Calculated properties

1. 3C-silicon carbide (F-43m, #216), Al<sub>Si</sub> center, growth conditions chosen to minimise the dopant's formation energy, chemical potentials of -0.38 eV (Al) and -0.59 eV (Si) referenced to the elements: r²SCAN with HSE06 band edges + a hydrogenic model with r²SCAN's band mass (remark: not checked against measurements) ΔE<sub>f</sub>(q = 0) with the Fermi energy at the VBM 2.06 eV
2. α-molybdenum ditelluride, In<sub>Mo</sub> center, growth conditions chosen to minimise the dopant's formation energy, chemical potentials of -1.02 eV (In) and -0.88 eV (Mo) referenced to the elements: r²SCAN+rVV10 with HSE06 band edges (remark: not checked against measurements) ΔE<sub>f</sub>(q = 0) with the Fermi energy at the VBM 3.16 eV, ΔE<sub>f</sub>(q = -1) with the Fermi energy at the VBM 3.73 eV, ΔE<sub>f</sub>(q = -2) with the Fermi energy at the VBM 4.72 eV, ΔE<sub>f</sub>(q = -3) with the Fermi energy at the VBM 6.11 eV, formation energy with the Fermi level at midgap 3.13 eV
3. rutile (titanium dioxide), Cr<sub>i</sub> center, under the most favourable growth conditions for the dopant, Δμ_Cr = -0.58 eV relative to the elemental phase: r²SCAN with HSE06 band edges (remark: a lower state may be missing; an unsure finite-size correction; not checked against measurements) ΔE<sub>f</sub>(q = +6) with the Fermi energy at the VBM -11.29 eV
4. HfZrO4 (P21), interstitial Na, an ordered alloy, in the growth that favours it most, with chemical potentials relative to the elements of -0.13 eV for Na: r²SCAN with HSE06 band edges + a polaron self-interaction correction (remark: a lower state may be missing; not checked against measurements) ΔE<sub>f</sub>(q = 0) with the Fermi energy at the VBM 4.19 eV
5. α-silicon nitride, Zn<sub>Si</sub> center, substituting at Wyckoff site 6c with 4 N around it at a mean 1.73 Å, best-case growth environment for doping, Zn at -0.2 eV and Si at -1.6 eV versus their elemental reservoirs: r²SCAN with HSE06 band edges + a polaron self-interaction correction (remark: not checked against measurements) ΔE<sub>f</sub>(q = -1) with the Fermi energy at the VBM 6.08 eV
6. 2H-WSe2 (P63/mmc), vanadium (V, which isn't a vacancy) on W's site, in the growth that favours it most, with chemical potentials relative to the elements of -2.57 eV for V and -1.82 eV for W: r²SCAN+rVV10 with HSE06 band edges (remark: not checked against measurements) ΔE<sub>f</sub>(q = -1) with the Fermi energy at the VBM 0.67 eV, formation energy with the Fermi level at midgap -0.08 eV
7. alpha-Ga2O3 (R-3c), In on Ga's site, in the growth that favours it most, with chemical potentials relative to the elements of -3.04 eV for In and -3.53 eV for Ga: r²SCAN with HSE06 band edges (remark: not checked against measurements) ΔE<sub>f</sub>(q = 0) with the Fermi energy at the VBM 0.65 eV, formation energy with the Fermi level at midgap 0.65 eV
8. indium antimonide-I, F<sub>i</sub> center, under the most favourable growth conditions for the dopant, Δμ_F = -3.65 eV relative to the elemental phase: r²SCAN+rVV10 with HSE06 band edges (remark: an unsure finite-size correction; a lower state may be missing; not checked against measurements) ΔE<sub>f</sub>(q = +1) with the Fermi energy at the VBM 1.20 eV, ΔE<sub>f</sub>(q = -1) with the Fermi energy at the VBM 1.20 eV, formation energy with the Fermi level at midgap 1.02 eV
9. zinc-blende gallium arsenide (F-43m, #216), Cu<sub>Ga</sub> center, growth conditions chosen to minimise the dopant's formation energy, chemical potentials of 0 eV (Cu) and -0.9 eV (Ga) referenced to the elements: r²SCAN with HSE06 band edges (remark: not checked against measurements) ΔE<sub>f</sub>(q = 0) with the Fermi energy at the VBM 1.36 eV, ΔE<sub>f</sub>(q = -1) with the Fermi energy at the VBM 1.56 eV, ΔE<sub>f</sub>(q = -2) with the Fermi energy at the VBM 2.12 eV, formation energy with the Fermi level at midgap 0.76 eV
10. 2H-MoS2 (P63/mmc), Cr on Mo's site, in the growth that favours it most, with chemical potentials relative to the elements of -2.66 eV for Cr and -2.97 eV for Mo: r²SCAN+rVV10 with HSE06 band edges (remark: the defect may not keep this charge in a larger cell; not checked against measurements) ΔE<sub>f</sub>(q = -2) with the Fermi energy at the VBM 3.76 eV
11. wurtzite indium nitride (P6<sub>3</sub>mc, #186), Cu<sub>i</sub> center, with Δμ_Cu = -0.23 eV relative to the elemental phase: r²SCAN with HSE06 band edges (remark: an unsure finite-size correction; a lower state may be missing; not checked against measurements) ΔE<sub>f</sub>(q = +1) with the Fermi energy at the VBM 1.21 eV, formation energy with the Fermi level at midgap 1.55 eV
12. CdI2-type hafnium disulfide, Mo<sub>i</sub> center, under the most favourable growth conditions for the dopant, Δμ_Mo = 0 eV relative to the elemental phase: r²SCAN+rVV10 with HSE06 band edges (remark: a lower state may be missing; not converged with the cell's size; not checked against measurements) ΔE<sub>f</sub>(q = +5) with the Fermi energy at the VBM -2.06 eV, ΔE<sub>f</sub>(q = +4) with the Fermi energy at the VBM -2.69 eV
13. wurtzite BeO (P63mc), C on Be's site, with the pure elements as reservoirs: DFT-HSE06 (remark: not checked against measurements) ΔE<sub>f</sub>(q = -4) with the Fermi energy at the VBM 36.92 eV
14. Si<sub>2</sub>CN<sub>4</sub> (silicon carbodiimide nitride) (Aea2, #41), In<sub>Si</sub> center, growth conditions Δμ_In = -0.23 eV and Δμ_Si = -2.98 eV, measured from the elemental solids or gases: r²SCAN with HSE06 band edges + a polaron self-interaction correction (remark: the host itself is unstable; the chemical potentials are unsure; not converged with the cell's size; not checked against measurements) ΔE<sub>f</sub>(q = 0) with the Fermi energy at the VBM 2.40 eV
15. Pb<sub>2</sub>ZrTiO<sub>6</sub> (PZT 50/50) (R3m, #160), Ta<sub>i</sub> center, under the most favourable growth conditions for the dopant, Δμ_Ta = -5.25 eV relative to the elemental phase: r²SCAN with HSE06 band edges (remark: a lower state may be missing; the guest may have taken a host atom's site; an unsure finite-size correction; not checked against measurements) ΔE<sub>f</sub>(q = +5) with the Fermi energy at the VBM -7.08 eV, formation energy with the Fermi level at midgap 2.62 eV
16. B<sub>4</sub>C (boron carbide) (Cm, #8), H<sub>i</sub> center, under the most favourable growth conditions for the dopant, Δμ_H = -0.71 eV relative to the elemental phase: r²SCAN with HSE06 band edges (remark: a lower state may be missing; not checked against measurements) ΔE<sub>f</sub>(q = +1) with the Fermi energy at the VBM 0.53 eV, ΔE<sub>f</sub>(q = 0) with the Fermi energy at the VBM 3.51 eV, ΔE<sub>f</sub>(q = -1) with the Fermi energy at the VBM 5.21 eV, formation energy with the Fermi level at midgap 2.42 eV
17. wurtzite zinc oxide (P6<sub>3</sub>mc, #186), Ir<sub>Zn</sub> center, growth conditions chosen to minimise the dopant's formation energy, chemical potentials of 0 eV (Ir) and -1.86 eV (Zn) referenced to the elements: r²SCAN with HSE06 band edges (remark: not checked against measurements) ΔE<sub>f</sub>(q = +2) with the Fermi energy at the VBM -0.01 eV, ΔE<sub>f</sub>(q = +1) with the Fermi energy at the VBM 1.73 eV, ΔE<sub>f</sub>(q = 0) with the Fermi energy at the VBM 3.72 eV, ΔE<sub>f</sub>(q = -1) with the Fermi energy at the VBM 6.49 eV, formation energy with the Fermi level at midgap 2.53 eV
18. Al<sub>7</sub>InN<sub>8</sub> (Cm, #8), P<sub>i</sub> center, chemically ordered alloy, μ_P − μ_P(element) = -1.29 eV: r²SCAN with HSE06 band edges (remark: a lower state may be missing; an unsure finite-size correction; not checked against measurements) ΔE<sub>f</sub>(q = +3) with the Fermi energy at the VBM 1.27 eV
19. diamond-cubic Ge (Fd-3m), As on Ge's site, in the growth that favours it most, with chemical potentials relative to the elements of -0.12 eV for As and 0 eV for Ge: r²SCAN with HSE06 band edges (remark: an unsure finite-size correction; not checked against measurements) ΔE<sub>f</sub>(q = +1) with the Fermi energy at the VBM 0.18 eV, ΔE<sub>f</sub>(q = -1) with the Fermi energy at the VBM 2.29 eV, formation energy with the Fermi level at midgap 0.56 eV
20. zinc-blende cadmium sulphide (F-43m, #216), Hf<sub>Cd</sub> center, growth conditions chosen to minimise the dopant's formation energy, chemical potentials of -2.18 eV (Hf) and 0 eV (Cd) referenced to the elements: r²SCAN with HSE06 band edges (remark: not checked against measurements) ΔE<sub>f</sub>(q = +2) with the Fermi energy at the VBM -2.18 eV, formation energy with the Fermi level at midgap -0.07 eV
21. zinc-blende indium arsenide, W<sub>In</sub> center, growth conditions chosen to minimise the dopant's formation energy, chemical potentials of 0 eV (W) and -0.54 eV (In) referenced to the elements: r²SCAN+rVV10 with HSE06 band edges (remark: not checked against measurements) ΔE<sub>f</sub>(q = +3) with the Fermi energy at the VBM 2.40 eV, ΔE<sub>f</sub>(q = +2) with the Fermi energy at the VBM 2.09 eV, ΔE<sub>f</sub>(q = +1) with the Fermi energy at the VBM 1.97 eV, formation energy with the Fermi level at midgap 2.18 eV
22. ZnTe (F-43m), Sb on Zn's site, in the growth that favours it most, with chemical potentials relative to the elements of 0 eV for Sb and -0.85 eV for Zn: r²SCAN+rVV10 with HSE06 band edges (remark: not checked against measurements) ΔE<sub>f</sub>(q = +2) with the Fermi energy at the VBM 0.67 eV, ΔE<sub>f</sub>(q = +1) with the Fermi energy at the VBM 0.76 eV, ΔE<sub>f</sub>(q = 0) with the Fermi energy at the VBM 2.07 eV, ΔE<sub>f</sub>(q = -1) with the Fermi energy at the VBM 3.76 eV, ΔE<sub>f</sub>(q = -2) with the Fermi energy at the VBM 5.97 eV, formation energy with the Fermi level at midgap 1.93 eV
23. rutile SnO2 (P42/mnm), interstitial As, in the growth that favours it most, with chemical potentials relative to the elements of 0 eV for As: r²SCAN with HSE06 band edges (remark: a lower state may be missing; an unsure finite-size correction; the guest may have taken a host atom's site; not checked against measurements) ΔE<sub>f</sub>(q = +3) with the Fermi energy at the VBM -2.79 eV, formation energy with the Fermi level at midgap 1.48 eV
24. cubic aluminum phosphide, Ge<sub>Al</sub> center, growth conditions chosen to minimise the dopant's formation energy, chemical potentials of -0.05 eV (Ge) and -1.49 eV (Al) referenced to the elements: r²SCAN with HSE06 band edges (remark: not checked against measurements) ΔE<sub>f</sub>(q = +1) with the Fermi energy at the VBM -1.23 eV, ΔE<sub>f</sub>(q = -1) with the Fermi energy at the VBM 3.58 eV, formation energy with the Fermi level at midgap -0.09 eV